formula, system, theory, remark, thermochemical threshold energy at 0 K [eV]
formation of the CH₂CN⁺/F⁻ ion pair in electron collisions with free CH₂FCN molecules, parent molecule: fluoroacetonitrile, ωB97M-V//ωB97X-D3(BJ), not checked against measurements, 11.08
gas-phase dissociative ionization e⁻ + n-C3F7OCF=CF2 → CF2OCFCF2 + C2F5⁺ + 2 e⁻, parent molecule: perfluoro(propyl vinyl ether), r²SCAN-D4//ωB97X-D3(BJ), -, 12.84
the gas-phase dissociative electron attachment e⁻ + Te(SiH3) → Te + SiH3⁻, -, CCSD(T)//ωB97X-D3(BJ), not checked against measurements, 1.19
gas-phase electron-impact dissociative ionization VO(OH)₃ + e⁻ → OH⁺ + VO(OH)₂ + 2e⁻, -, CCSD(T)//ωB97X-D3(BJ), not checked against measurements; some of this molecule's thresholds have a large triples correction, 17.17
gas-phase dissociative ionization e⁻ + Ti(vinyl)(OMe)3 → Ti(vinyl)(OMe)2 + OCH3⁺ (rearranged) + 2 e⁻, -, PBE0-D3(BJ)//ωB97X-D3(BJ), not checked against measurements, 11.47
formation of the GeFCl₂⁺/F⁻ ion pair in electron collisions with free GeF₂Cl₂ molecules, -, B2GP-PLYP-D3(BJ)//ωB97X-D3(BJ), not checked against measurements, 10.67
the gas-phase dissociative electron attachment e⁻ + Fe(OH) → Fe + OH⁻, -, CCSD(T)//ωB97X-D3(BJ), not checked against measurements; a ground state's spin is unsure, 1.69
the gas-phase dissociative ionization e⁻ + MoI4 → MoI3 + I⁺ + 2 e⁻, -, B2GP-PLYP-D3(BJ)//ωB97X-D3(BJ), "not checked against measurements; includes a large, rough spin-orbit shift", 12.92
dissociative ionization of gaseous Ga(NH₃) to Ga + NH₃⁺ + 2 e⁻ by electron impact, -, r²SCAN-D4//ωB97X-D3(BJ), not checked against measurements, 10.36
formation of the Mn(OH)⁺/O⁻ ion pair in electron collisions with free MnO(OH) molecules, -, B2GP-PLYP-D3(BJ)//ωB97X-D3(BJ), not checked against measurements, 9.96
F⁻ production by DEA to gas-phase CF₃CHFCF₃ with CF₃CHFCF₂ as the neutral fragment, "parent molecule: 1,1,1,2,3,3,3-heptafluoropropane", r²SCAN-D4//ωB97X-D3(BJ), not checked against measurements, 1.86
polar dissociation of an isolated WOF₄(AsH₃) molecule to WOF₄⁻ and AsH₃⁺ by electron impact, -, ωB97M-V//ωB97X-D3(BJ), not checked against measurements, 7.57